Simulation summary

According to WC, GaAl3O6 (R-3) (R-3 order with 12% unlike pairs) (remark: doubtful: it includes the strain energy of another functional's geometry) has a ΔE vs. R3 order of 2.778 meV per atom.

At the SevenNet-0+D3(BJ) (machine-learned potential) level, In3GaO6 (R32) shows a ΔE vs. R3 order of 17.50 meV per atom.

At the LDA level, ScIn3O6 (R-3) (remark: doubtful: it includes the strain energy of another functional's geometry) shows a ΔE vs. R3 order of -8.111 meV per atom.

At the SCAN level, Li2SbAsO6 (R-3) (ordered, space group R-3, 100% unlike pairs) shows a ΔE vs. R3 order of 1.334 meV per atom.

At the PBEsol level, InGa3O6 (R-3) (ordered, space group R-3, 12% unlike pairs) shows a ΔE vs. R3 order of 2.415 meV per atom.